DFT results

Calculations on Ag2CdSiSe4 in I-42m with MS0 yield a formation energy of -0.33 eV/atom.